the reaction CHCH2CCCHCHC* + O* → CHCHCCCHCHC* + OH* on Ir(211) | harmonic transition-state theory on r²SCAN+rVV10//rev-vdW-DF2 (remark: the same calculation in rev-vdW-DF2 missed its lab check on barriers) | log10 of the forward rate constant in s⁻¹ (200 °C, per site at unit coverages): 3.1 | log10 of the forward rate constant in s⁻¹ (300 °C, per site at unit coverages): 4.8 | log10 of the forward rate constant in s⁻¹ (400 °C, per site at unit coverages): 6.0 | log10 of the backward rate constant in s⁻¹ (300 °C, per site at unit coverages): 3.4
near-interface oxygen vacancy in a-HfO₂/a-InGaZnO₄, 6.4 Å into the amorphous InGaZnO4 from interface 1, at a site bonded to 1 Ga + 2 In + 1 Zn | TASK (remark: one site in one model; one charge is only metastable; the defect moves or rebonds away from this site; not converged with the cell's size; a lower structure may be missing; the same calculation in HSE06 missed its lab check) | transition level above valence band of amorphous InGaZnO4 (+2/+1): 3.67 eV
amorphous Al3O3N, reaction Al-N + H2O → Al-OH + H-N of one molecule with one Al-N bond, at one 1.88 Å bond picked for a low product, with the attacked Al bonded to 4 O and 1 N, and the leaving N to 4 Al at angles of 89°, 109° and 110° to the bond | rev-vdW-DF2 on r²SCAN+rVV10 geometries (remark: the same calculation in r2SCAN+rVV10 missed its lab check on reaction energies; a learned potential made the glass; other bonds change too; the search is unsure in glasses with a metal; the molecule splits at another bond first; the attacked bond doesn't fully break) | reaction energy (from the free gas and the empty glass, negative if favourable): -0.99 eV
bare a-HfO₂, MoO2Cl2 adsorbed on a full inhibitor layer of (dimethylamino)trimethylsilane (bound by SiMe3(NMe2) → SiC3H9* + C2H6N*; 0.8 per nm²), 1.19 nm² cell, gas at 10 Pa | transition-state theory on rev-vdW-DF2//r²SCAN+rVV10 (remark: not checked against measurements; one patch of a glass that a learned potential made; with estimated vibrations) | log10 of the equilibrium fractional coverage by the intact molecule, ignoring reactions (400 °C): -4.5
cubic GaSb [F-43m, no. 216], interstitial lithium at a (110) antiphase domain boundary, charge +1 | r²SCAN (VASP) (remark: not checked against measurements) | segregation energy (on the lowest site in the fault, negative if bound): 0.011 eV | segregation energy (on the lowest site near the fault, negative if bound): -0.043 eV
MoCl₅* → MoCl₄* + Cl* on H-precovered, Si-terminated tetragonal MoSi₂(112) (7.3 H/nm²), 1.24 nm² cell | harmonic transition-state theory on optB88-vdW//rev-vdW-DF2 (remark: the same calculation in rev-vdW-DF2 missed its lab check on clean surfaces' barriers; the layer rearranges into a higher form than its reference, and a lower one may exist; it may split as it lands; the surface itself rearranges; may be too fast, as any rise to the separated fragments isn't counted) | log10 of the forward rate constant in s⁻¹ (200 °C): 6.8 | log10 of the forward rate constant in s⁻¹ (300 °C): 7.7 | log10 of the forward rate constant in s⁻¹ (400 °C): 8.4
Mo [Im-3m], free-standing 0.62 nm diameter [100] nanowire, 6 atoms per repeat | r²SCAN | share of the bulk's bonds lost in the ideal cut (bonds of up to 3.28 Å): 43 % | share of undercoordinated atoms in the ideal cut: 100 %
α-cristobalite SiO₂(101) with a single-silanol density of 4.9 nm⁻², loss peak (mostly the O-H stretch of OH bonded to Si) in the infrared difference spectrum (after less before, reacting groups only, field normal to the surface, 20 cm-1 line width) of the step O-H* + Hf(OMe)4 → O-Hf(OMe)3* + MeOH, 1.6 nm² cell | r²SCAN+rVV10 (remark: not checked against measurements; the product may have lower forms) | infrared intensity lost (per cell, as that of one line of the same height): 12 km/mol
near-interface regular Al–O bond, a-Al₂O₃ on a-SiO₂, 0.6 Å into the amorphous Al2O3 from interface 1, total charge 0, reaction: Al-O + H2O → Al-OH + H-O | r²SCAN+rVV10 + transition-state theory with a kT/h prefactor (remark: one path at one site in one model; the bonds that change differ from those named; an end point may not be fully relaxed; more than one step, with one saddle converged; not checked against measurements) | log10 of the zero-point-corrected forward rate per second (at 125 °C): -1.1 | log10 of the zero-point-corrected forward rate per second (at 400 °C): 4.8
solid Ga2(C11H24Te2)Cl6 (C11H24Te2 has SMILES CC(C)(C)[Te]CCC[Te]C(C)(C)C), molecular crystal, space group P-1, 2 formula units per primitive cell | rev-vdW-DF2 (remark: this method missed its lab check on differences between like compounds; this functional's sublimation energies depend on the pseudopotentials) | static sublimation energy (no vibrations): 196.9 kJ/mol | sublimation enthalpy at 298 K: 191.4 kJ/mol | energy to separate the crystal into unrelaxed molecules: 217.7 kJ/mol | energy change of a free molecule on relaxing from its shape in the crystal: -20.9 kJ/mol
non-crystalline InGaZnO₄, O atom (bonded to 1 In, 1 Ga and 1 Zn; 2.98 Å from the defect) at an O vacancy holding one H (charge +1; as H on metal; the missing O was bonded to 1 In, 1 Ga and 1 Zn; nearest metals Zn at 2.0 Å, Ga at 2.0 Å, In at 2.5 Å, Ga at 2.7 Å and Ga at 3.1 Å) | r²SCAN (remark: not checked against measurements; a learned potential made the glass; without the cell's charged background, about 0.2 eV higher per unit of positive charge; with the core hole its sign may differ) | initial-state O 1s binding-energy shift (relative to its element's mean in the defect-free film): -0.16 eV | initial-state O 1s binding-energy shift (relative to the same atom without the defect): 0.12 eV
electron-impact ion-pair formation from gas-phase CoOCl giving CoO⁺ and Cl⁻ | CCSD(T)//ωB97X-D3(BJ) (remark: not checked against measurements; some of this molecule's thresholds have a large triples correction) | thermochemical threshold energy at 0 K: 9.19 eV
cubic TaC [Fm-3m, no. 225], Al diffusing by the vacancy mechanism, on Ta's site, paired with a vacancy of Ta | RPBE on r²SCAN geometries (remark: not checked against measurements; activation energies built on it missed their lab check) | migration barrier (in all three dimensions): 4.80 eV | top of the highest hop in which the guest moves (above the lowest guest-vacancy pair): 2.02 eV
SiF4 adsorbed on Si-terminated ZrSi2(021) (axes c < a < b) | r²SCAN+rVV10//rev-vdW-DF2 (remark: the same calculation in rev-vdW-DF2 missed its lab check) | adsorption energy (negative if bound): -0.25 eV | formation energy (against HF(g), SiH4(g) and H2(g)): -5.78 eV
PtSi [Pnma], (101) surface, outer planes as cut: Si/Si/Pt/Pt at depths of 0.0/0.7/0.8/0.9 Å, axes: 5.7 × 3.6 × 6.0 Å | RPBE//rev-vdW-DF2 (remark: not checked against measurements) | work function: 4.91 eV [measured: PtSi (Pnma): work function = 4.97 eV]
wurtzite Al₀.₆₇Sc₀.₃₃N(0001) film sandwiched between two Ir(111) electrodes under short-circuit boundary conditions, 8 cation planes thick, ordered alloy with zigzag chains of the rarer cation, fcc Ir strained to fit the film, abrupt single-domain model | HSE06 band edges on the r²SCAN+rVV10 line-up (remark: this method missed its lab check) | electron barrier (interface that the polarization points away from): 1.91 eV | electron barrier (interface that the polarization points toward): 2.35 eV | hole barrier (interface that the polarization points away from): 2.32 eV | hole barrier (interface that the polarization points toward): 1.89 eV
polar Pca2₁ ZrO₂ containing Gd on 6.25% of cation sites together with compensating O-site vacancies on 1.56% of O sites, clamped to the polar phase's (111) plane at -2% biaxial strain, in its own lowest orientation, one quasi-random Zr30Gd2O63 cell | r²SCAN+rVV10 (remark: not checked against measurements; the best-oriented polar phase is strongly distorted; 4f levels left out) | calculated band gap (counting any defect levels): 4.22 eV
isolated neutral V–Co diatomic system, lowest electronic state found, positive if the Co end is positive | scalar-relativistic r²SCAN | dipole moment (0.5 Å apart): -1.03 D | dipole moment (0.6 Å apart): -2.23 D | dipole moment (0.7 Å apart): -2.72 D | dipole moment (0.8 Å apart): -2.91 D | dipole moment (0.9 Å apart): -2.63 D | dipole moment (1 Å apart): -2.62 D
isolated neutral Cl–Kr diatomic system, lowest electronic state found, relative to the separate atoms | scalar-relativistic r²SCAN (remark: not checked against measurements) | interaction energy (1.1 Å apart): 83.29 eV | interaction energy (1.2 Å apart): 55.40 eV | interaction energy (1.3 Å apart): 37.32 eV | interaction energy (1.4 Å apart): 25.74 eV | interaction energy (1.5 Å apart): 18.26 eV | interaction energy (1.6 Å apart): 12.76 eV
amorphous InGaZnO_x (In/Ga/Zn molar ratio 3/1/1), Ga atom (bonded to 5 O at 1.84 to 2.13 Å), defect-free, quenched sample 1 | HSE06 on r²SCAN geometries (remark: such values missed their lab check; a learned potential made the glass) | quadrupole coupling C_Q of ⁷¹Ga: -15.7 MHz
wurtzite GaN [P63mc], Fe on Ga's site next to a vacancy of Ga, charge -2, spin 3, about C1 symmetry, nucleus: Ga with 4 N at 1.86 to 1.98 Å, 3.13 Å from the atom with the most spin, mean of 2 alike | PBEsol on HSE06 geometries (remark: not a gapped ground state in this method; the isotropic part lacks core polarization) | isotropic ⁶⁹Ga hyperfine coupling a: 19.8 MHz | axial ⁶⁹Ga hyperfine coupling b (A∥ = a + 2b): 1.77 MHz
Al3Zr [I4/mmm], off-center F on Al's site, the 4e Al site, D023 structure | r²SCAN (remark: not checked against measurements) | formation energy relative to that of F's most stable site (extreme Al-rich limit, where a native defect costs no energy): 2.41 eV | formation energy relative to that of F's most stable site (extreme Zr-rich limit, where a native defect costs no energy): 0.17 eV | formation energy relative to that of F's most stable site (chemical potentials midway between their two extremes): 0.64 eV
Cu substituting for Co at the coincidence interface of Si-terminated CoSi2(111) with β-Si3N4(0001), one solute atom per 0.49 nm², matched at 4:1 surface cells, rotated by 0°, Si3N4 strained by -1.2% and -1.2% | RPBE (remark: the same calculation in r2SCAN missed its lab check; an idealized interface, with no sites tried inside the Si3N4; the fracture surfaces are metastable) | Rice-Wang change in the work of separation per solute atom (negative if embrittling) (solute on the CoSi2 fracture surface): -0.11 eV
Σ9 (221)[1-10] symmetric tilt grain boundary in CsCl-type RuAl | PBEsol + Landauer transport (remark: the same calculation in r2SCAN missed its lab check on pure metals' clean boundaries) | specific resistance: 0.809 fΩ m² | mean electron reflection probability: 52.7 % | Landauer conductance per area: 0.6513 ×10¹⁵ S/m²
free-standing monolayer 1H-MoS₂ with a 21.8°, S-S-bonded 5-7 tilt boundary and one adsorbed Sb atom, where it lands | r²SCAN+rVV10 | Bader charge of Sb: 0.55 e | Hirshfeld moment of Sb: 1.65 μB | net spin moment: 1 μB | shortest Sb-S distance: 2.44 Å
Si-Co-Si trilayer termination of clean CoSi₂(111), etch step HF(g) → F (on 1 Si) + H (on 1 Co and 1 Si) (HF breaking its H-F bond), 1.10 nm² cell | r²SCAN+rVV10 (remark: not checked against measurements) | adsorption energy before reaction (negative if bound): -0.23 eV | reaction energy (from the separated reactants to the product): -1.90 eV
hexagonal MoP [P-6m2, no. 187], unsupported (0001) film with a thickness of 0.8 nm, made, 5 atomic layers, both faces Mo-terminated, with 5.5 Cl atoms/nm² adsorbed in an ordered layer on the top face, 300 K, current along [1-100] | PBEsol on rescaled r²SCAN geometries (remark: not checked against measurements; the adsorbed atoms are so close that they probably repel and overlap; for the clean film: functionals differ widely on its moments) | ratio to the clean film's ballistic conductance (along the same crystal direction): 0.708
a 7-layer stack of WSe2 in AbA BcB CaC AbA BcB CaC AbA stacking, sites lettered from the bottom, anions in capitals | rev-vdW-DF2 (remark: not checked against measurements) | spacing between the facing atomic planes of layers 1 and 2 (from the bottom): 3.180 Å | spacing between the facing atomic planes of layers 2 and 3 (from the bottom): 3.179 Å | spacing between the facing atomic planes of layers 3 and 4 (from the bottom): 3.179 Å | spacing between the facing atomic planes of layers 4 and 5 (from the bottom): 3.179 Å | spacing between the facing atomic planes of layers 5 and 6 (from the bottom): 3.179 Å | spacing between the facing atomic planes of layers 6 and 7 (from the bottom): 3.181 Å
NH₂/NH-terminated β-Si₃N₄(0001) with 6.0 NH₂ nm⁻² and 6.0 NH nm⁻², adsorbed product of the step N-H* + Sn(NMe2)4 → N-Sn(NMe2)3* + HNMe2, coverage 0.67 per nm² | r²SCAN on r²SCAN+rVV10 geometries (remark: the product may have lower forms) | shift of the vacuum level by the adsorbate (relative to the adsorbate-free surface): 0.03 eV
unsupported (101) nanosheet comprising 8 cationic layers of orthorhombic Pca21-Hf₀.₅Zr₀.₅O₂, polar axis c, Hf and Zr in alternate planes, with 2 H2O taken up on each face per 37 Å² cell | r²SCAN+rVV10 (remark: the same calculation in HSE06 missed its lab check; it may have no barrier to the lower form; sensitive to the arrangement of H; only metastable; the k-mesh can miss a band edge) | ionisation energy (from the bulk band edge, polarization's positive face): 4.90 eV | ionisation energy (from the bulk band edge, polarization's negative face): 7.89 eV
bare Cu(111), surface Cu atom (bonded to H and 9 Cu, and to Al of the adsorbate; 0.1 Å above the adsorbate-free surface's top heavy atom; one of 2 alike) beside reacted AlH3(NMe3) (split into C3H11AlN (on Cu) and H (on Cu)), coverage 1.14 per nm² | r²SCAN on r²SCAN+rVV10 geometries (remark: other products may be lower) | Bader charge of Cu (ground state): -0.04 e | Bader charge of Cu (with the core hole, counting its charge): 0.50 e
hydroxylated tetragonal SrTiO3(001), SrO-ended, with 3.3 OH that bridge two Sr and 3.3 lattice OH per nm², band of the bend of OH bonded to two Sr and Ti (the lower in wavenumber of 2 such; 4 modes per cell), 1.2 nm² cell | GGA-PBEsol (remark: not checked against measurements; the real surface's full reconstruction is left out) | infrared intensity (per cell, field normal to the surface): 0.0 km/mol